Computed values

At the DFT-PBEsol level, TaSiC2 (P-4m2) shows a lowest optical phonon at the zone centre (negative if imaginary) of 186.4 cm⁻¹.
At the DFT-PBEsol level, sodium indate (R-3m) shows a volume of 15.2 Å³ per atom.